Computed values

Calculations on ScOBr (space group Pmmn, no. 59) with r²SCAN+rVV10 yield a separation between the STH level and the top of the valence band of 1.64 eV and a self-trapping energy EST of a hole of 0.522 eV.
With DFT-r2SCAN, we obtain for Li4P2O7 (space group P-1, no. 2) a separation between the STH level and the top of the valence band of 3.26 eV and a self-trapping energy EST of a hole of 1.345 eV.
Calculations on CuMg2GaS4 (space group I-42m) with DFT-r2SCAN yield a separation between the STH level and the top of the valence band of 0.32 eV and a self-trapping energy EST of a hole of 0.10 eV.
Calculations on CsAs3O8 (space group C2/c) with DFT-r2SCAN yield a separation between the STH level and the top of the valence band of 2.73 eV, a self-trapping energy EST of a hole of 0.93 eV and an energy level above the VBM of a hole self-trapped on O of 2.73 eV.
Calculations on Cs3Ca2F7 (space group I4/mmm, no. 139) with DFT-r2SCAN yield a separation between the STH level and the top of the valence band of 4.16 eV and a self-trapping energy EST of a hole of 1.479 eV.
With DFT-r2SCAN, we obtain for Ruddlesden-Popper Sr2TiO4 (space group I4/mmm, no. 139) a separation between the STH level and the top of the valence band of 1.59 eV and a self-trapping energy EST of a hole of 0.525 eV.
Calculations on K10O3I4 (space group I4/mmm, no. 139) with DFT-r2SCAN yield a separation between the STH level and the top of the valence band of 0.89 eV and a self-trapping energy EST of a hole of 0.374 eV.
With DFT-r2SCAN, we obtain for YAg3Cl6 (space group R-3, no. 148) a separation between the STH level and the top of the valence band of 1.63 eV and a self-trapping energy EST of a hole of 0.703 eV.
Calculations on NaSCN (space group Pnma, no. 62) with DFT-r2SCAN yield a separation between the STH level and the top of the valence band of 1.70 eV and a self-trapping energy EST of a hole of 0.51 eV.
Calculations on Sc4In2O9 (space group P-3c1, no. 165) with DFT-r2SCAN yield a separation between the STH level and the top of the valence band of 1.37 eV, a self-trapping energy EST of a hole of 0.41 eV and an energy level above the VBM of a hole self-trapped on O of 1.37 eV.
Calculations on Na2ReO3 (space group P63/mcm) with DFT-r2SCAN yield a separation between the STH level and the top of the valence band of 1.43 eV, a self-trapping energy EST of a hole of 0.59 eV and an energy level above the VBM of a hole self-trapped on O of 0.00 eV.
With r²SCAN+rVV10, we obtain for LiAlGeSe4 (space group I-4) a separation between the STH level and the top of the valence band of 0.55 eV and a self-trapping energy EST of a hole of 0.10 eV.